According to HSE06, Zn2IrGe (P63/mmc, No. 194) (remark: doubtful: it includes the strain energy of another functional's geometry) has a formation enthalpy of -0.35 eV per atom.

At the MS-PBEl level, Hf6Ti6AlIn3 (Fmm2) (remark: doubtful: it includes the strain energy of another functional's geometry) shows a formation enthalpy of -0.16 eV per atom.

According to EAM (force field), Pd2Pt3Fe5 (P4/mmm, No. 123) has a C44 of 88.48 GPa, a Poisson's ratio (Voigt–Reuss–Hill average) of 0.364, a polycrystalline longitudinal elastic wave velocity vl of 4.446 km/s, an aggregate shear-wave velocity VS of 2.054 km/s and an elastic Debye temperature θD of 292.8 K.

At the r2SCAN level, the (110) surface of MoRh (P4/mmm) (5.8 Å film) shows a density of states within about 0.2 eV of the Fermi energy of 1.149 states/eV per atom.

According to PBEsol, the point defect Rh(Ge) in LiNbO3-type zinc metagermanate (R3c, No. 161) (site fraction 1/8) has a substitutional energy of 3.37 eV.

According to PBEsol, the (100) surface of Ca2B2SiO7 (P-421m) (10.6 Å film) has an ionization potential of 6.08 eV.

According to r2SCAN, a (10-10)-oriented surface of InAg2Ca (P63/mmc, No. 194) (8.2 Å thick layer) has a work function of 3.38 eV.

According to r2SCAN, the (001) surface of V3Cr2 (I4/mmm) (7.3 Å film) has a mean nearest-neighbour (NN) spacing of 2.436 Å, a film thickness measured between the outermost atomic centers of 5.483 Å and a shortest interatomic distance of 2.410 Å.